First-principles data

cubic CaLaAgCu in F$\bar{4}$3m, #216
functional: DFT-LDA
compression modulus: 60 GPa

YAlTe2 in Pm
functional: PET-MAD-S 1.6 (machine-learned potential)
compression modulus: 52 GPa

HfPt2Cu in I4/mmm
functional: SevenNet-0 (machine-learned potential)
compression modulus: 216 GPa

trigonal calcium perrhenate (CaRe$_{2}$O$_{8}$) in P$\bar{3}$m1, #164
functional: PET-OMat-S+D3(BJ) (machine-learned potential)
compression modulus: 24 GPa

PdAg in P-6m2
functional: DFT (PBEsol)
compression modulus: 159 GPa

monoclinic BaCa$_{2}$Sr$_{3}$F$_{6}$ in C2/m, #12
functional: DFT (PBEsol)
compression modulus: 41 GPa

tetragonal RbKMg$_{2}$Sb$_{2}$ in P4mm, #99
functional: MACE-MPA-0 (machine-learned potential)
compression modulus: 22 GPa

tetragonal CsZnTlF$_{4}$ in I4mm, #107
functional: HSE06 hybrid DFT
compression modulus: 27 GPa

PtCo3Al4 in P4/mmm
functional: DFT (PBEsol)
compression modulus: 197 GPa

tetragonal CaPtSiGe$_{2}$ in I4mm, #107
functional: PET-OMat-S (machine-learned potential)
compression modulus: 89 GPa

tetragonal La$_{3}$GaO in P4/mmm, #123
functional: DFT (PBEsol)
compression modulus: 58 GPa

orthorhombic TiRu$_{2}$PtAl$_{2}$ in Cmmm, #65
functional: optPBE-vdW
compression modulus: 201 GPa

tetragonal NbVAl$_{6}$ in P4/mmm, #123
functional: PET-MAD-S 1.6 (machine-learned potential)
compression modulus: 125 GPa

tetragonal Sc$_{2}$HfCu in P4/mmm, #123
functional: HSE06 hybrid DFT
compression modulus: 82 GPa

trigonal Al$_{6}$N$_{3}$PAs$_{2}$ in P31m, #157
functional: DFT (PBEsol)
compression modulus: 108 GPa

hexagonal AgZn$_{5}$ in P$\bar{6}$2m, #189
functional: DFT-LDA
compression modulus: 118 GPa

Fr2ScInI6 in Fm-3m
functional: DFT (PBEsol)
compression modulus: 15 GPa

tetragonal BaLaCoO$_{4}$ in I4mm, #107
functional: MACE-MPA-0 (machine-learned potential)
compression modulus: 87 GPa

Ca3Sr3As4P2 in P-62m
functional: MACE-MPA-0 (machine-learned potential)
compression modulus: 45 GPa

NbNi6Cd in P4/mmm
functional: HSE06 hybrid DFT
compression modulus: 185 GPa

rhombohedral Y$_{2}$NS in R3m, #160
functional: DFT (PBEsol)
compression modulus: 126 GPa

rhombohedral In$_{2}$Al$_{5}$Sb$_{7}$ in R3m, #160
functional: DFT (PBEsol)
compression modulus: 50 GPa

WMoSiGe3 in Amm2
functional: PET-OMAD-S (machine-learned potential)
compression modulus: 186 GPa

ZnAl3 in Cmmm
functional: HSE06 hybrid DFT
compression modulus: 80 GPa